Simulation summary

Nb2V2C3 [C2/m], (001) surface, 14.9 Å film
functional: HSE06
density of states within about 0.2 eV of the Fermi level: 0.354 states/eV per atom